According to hybrid DFT (HSE06), a (11-20)-oriented Al₄AgYGe₂ surface in No. 166 (10.5-Å-thick slab) has a calculated VBM–CBM gap of 0.0 eV.
At the DFT-PBEsol level, a (001)-oriented lacunar spinel V₄GeSe₈ surface (15.1-Å-thick slab) shows a calculated VBM–CBM gap of 0.0 eV.
At the hybrid DFT (HSE06) level, a (100)-oriented MnSc₂Ge₂ surface in No. 127 (6.5-Å-thick slab) (remark: not the ground state) shows a calculated VBM–CBM gap of 0.0 eV.
At the DFT-PBEsol level, the (11-20) surface of SrMgNiGa in R3m (8.5 Å film) shows a calculated VBM–CBM gap of 0.0 eV.
At the DFT-PBEsol level, Bi₄Ca₄O₈I₃Br in No. 8 shows a calculated VBM–CBM gap of 2.9 eV.
At the hybrid DFT (HSE06) level, MoTaC₂ in No. 123 shows a calculated VBM–CBM gap of 0.0 eV.
According to hybrid DFT (HSE06), a (110)-oriented Mo₅Ta₄Ti surface in No. 123 (6.8-Å-thick slab) has a calculated VBM–CBM gap of 0.0 eV.
As measured, Sb2Se3 (Pnma) has a band gap of 1.2 eV (orthorhombic). At the rev-vdW-DF2 level, orthorhombic antimony(III) selenide in No. 62 shows a calculated VBM–CBM gap of 0.8 eV.